Calculated properties

Within PBEsol, the (110) surface of NbAu4 (I4/m) (4.5 Å film) is found to have a density of states within about 0.2 eV of the Fermi level of 0.902 states/eV per atom.

Within LDA, the barium cerium iodide BaCeI4 (#15) is found to have a density of states within about 0.4 eV of the Fermi level of 1.534 states/eV per atom, a spin polarisation near the Fermi level of 82.62 % and a largest spin moment on one atom of 1.185 μB.

the titanium tantalum germanide Ti4TaGe3 (#140) was studied in PBEsol, where its density of states within about 0.4 eV of the Fermi level equals 0.841 states/eV per atom.

Within HSE06, Fe on the Al site (site 2 of 2) in aluminum zirconium carbide Al4Zr2C5 (#166) (1 out of 12) is found to have a substitution energy of 2.88 eV.

Within HISS, a neutral Pd-site vacancy (14-fold site) in intermetallic Ti3Pd4 (#148) (28-site supercell) is found to have a density of states within about 0.4 eV of the Fermi level of 0.531 states/eV per atom.

The (101) surface plane of cesium ruthenium arsenide CsRu2As2 (#139) (11.6 Å slab) was studied in r2SCAN, where its density of states within about 0.2 eV of the Fermi level equals 0.708 states/eV per atom.

Neutral antisite Te on the In sublattice (site 4 of 4) in Ga4In4Se7Te (#1) (32-atom cell, chemical potentials of the pure elements) was studied in r²SCAN+rVV10, where its formation energy equals 2.49 eV.

intermetallic Hf3RhAu2Al3 (#189) was studied in PET-MAD-S 1.6 (machine-learned potential), where its elastic constant C44 equals 96.98 GPa, its Poisson's ratio (Hill average) equals 0.299, its longitudinal speed of sound in a polycrystal equals 4.513 km/s, its transverse speed of sound in a polycrystal equals 2.416 km/s and its elastic Debye temperature equals 309.2 K.